Crystal, Symmetry, Theory, Magnetization M [μB per atom]
rhombohedral CoFe3Si4, #146, r2SCAN meta-GGA, 0.40